Calculated properties

With r2SCAN with the coupling to phonons, we obtain for TcRuSi in I4mm (spin-orbit: if heavy) a Sommerfeld constant from r2SCAN with any spin-orbit coupling correction included of 7.79 mJ/(mol K²).

With Eliashberg theory (on r2SCAN's linear response, with PBEsol's spin-orbit correction), we obtain for HfZrCu in C2/m a Sommerfeld constant from r2SCAN with any spin-orbit coupling correction included of 4.74 mJ/(mol K²), an anisotropic Migdal–Eliashberg critical temperature T_c (r²SCAN, SOC-corrected where applicable) of 0.2 K, an electron-phonon coupling strength from r²SCAN with any correction for spin-orbit interaction of 0.36, a superconducting critical temperature T_c (isotropic Migdal–Eliashberg, r2SCAN, with any spin–orbit coupling correction) of 0.0 K, a λ × mean-squared phonon energy of 78 meV² and a logarithmic moment ω_log of the Eliashberg spectral function at the r2SCAN level, after any spin-orbit correction of 11.9 meV.